DFT results

Br6CdGa2 (C2/c) was studied in r2SCAN+rVV10 shifted to the HSE06 gap, where its refractive index at 589 nm (along b) equals 2.05, its refractive index at 589 nm (perpendicular to the bc plane) equals 2.08 and its refractive index at 589 nm (along c) equals 2.08.

La6NRu2 (P2_1/c) was studied in DFT (r2SCAN), where its mean Bader charge (La) equals 1.01 e, its mean Bader charge (Ru) equals -2.05 e and its mean Bader charge (N) equals -1.77 e.

HfNiP (P6_3/mmc) was studied in DFT (r2SCAN), where its reflectance (450 nm) equals 42 %, its reflectance (550 nm) equals 41 %, its reflectance (633 nm) equals 42 % and its reflectance (650 nm) equals 42 %.

Within hybrid DFT (HSE06), MgMo2O10P2 (P1) is found to have a sizes of the largest moments within atomic spheres (Mo) of 1.41 μB and a sizes of the largest moments within atomic spheres (O) of 0.17 μB.

Within DFT (r2SCAN), Cu2FO4P (C2/c) is found to have a mean Bader basin volume (Cu) of 9.5 Å³, a mean Bader basin volume (P) of 2.7 Å³, a mean Bader basin volume (O) of 13.1 Å³ and a mean Bader basin volume (F) of 12.0 Å³.

Within DFT (r2SCAN), MgZn2-type Ru2Y is found to have a shear modulus of 40.3 GPa, a Young's modulus of 112 GPa, a Poisson ratio of 0.39, a density of 9.14 g/cm³, a hydrostatic bulk modulus of 176 GPa and a universal anisotropy index of 0.27.

Within r2SCAN shifted to the HSE06 gap, Be3O4Ra (P-62c) is found to have a refractive index at long wavelengths of 1.78, an electronic permittivity of 3.15, a refractive index at 589 nm of 1.79, a birefringence at long wavelengths of 0.011, a birefringence at 589 nm of 0.010 and a Abbe number of 61.

HfZrMoCu (F-43m) was studied in DFT (r2SCAN), where its colour CIELAB (L*) equals 82, its colour CIELAB (a*) equals -2, its colour CIELAB (b*) equals 15 and its colour CIELAB (C*) equals 15.

Within DFT (r2SCAN), As2MnTi (P-3m1) is found to have a log moment slope with log volume of 0.72 and a hydrostatic bulk modulus of 89.2 GPa.

AlMgNiPd (F-43m) was studied in DFT (r2SCAN), where its elastic constant (C11) equals 164 GPa, its elastic constant (C12) equals 121 GPa and its elastic constant (C44) equals 82.0 GPa.

Ag2CdSe2SiTe2 (C2) was studied in r2SCAN+rVV10, where its elastic constant (C44) equals 19.5 GPa, its elastic constant (C55) equals 12.9 GPa, its elastic constant (C66) equals 18.8 GPa, its elastic constant (C15) equals -2.1 GPa, its elastic constant (C25) equals 1.6 GPa and its elastic constant (C35) equals 6.8 GPa.

LiPaRbTe4 (P2_1/m) was studied in r2SCAN+rVV10, where its field gradient Vzz (Rb) equals 1.73 ×10²¹ V/m², its field gradient's asymmetry (Rb) equals 0.58, its quadrupole coupling size (Rb) equals 5.59 MHz, its highest NQR line (Rb) equals 2.95 MHz, its field gradient Vzz (Li) equals -0.09 ×10²¹ V/m² and its field gradient's asymmetry (Li) equals 0.95.

ordered SrSe0.75S0.25 (R-3m) was studied in r2SCAN+rVV10 shifted to the HSE06 gap, where its refractive index at long wavelengths equals 2.15, its electronic permittivity equals 4.61, its refractive index at 589 nm equals 2.24, its birefringence at long wavelengths equals 0.001, its birefringence at 589 nm equals 0.001 and its Abbe number equals 16.

Within DFT (r2SCAN), Sc6AsSe3S2 (C2/m) is found to have a plasma frequency of 3.41 eV, a rms Fermi velocity of 4.25 ×10⁵ m/s, a resistivity times mean free path of 19.6 ×10⁻¹⁶ Ω m², a lowest plasma frequency of 2.60 eV, a highest plasma frequency of 3.83 eV and a resistivity times mean free path along best axis of 16.2 ×10⁻¹⁶ Ω m².

AlLa5 (Cmmm) was studied in DFT (r2SCAN), where its volume equals 32.9 Å³/atom.

Within DFT (r2SCAN), CaGeIrSi2 (I4mm) is found to have a shear modulus of 39.9 GPa, a Young's modulus of 107 GPa, a Poisson ratio of 0.34, a density of 6.68 g/cm³, a hydrostatic bulk modulus of 111 GPa and a universal anisotropy index of 0.45.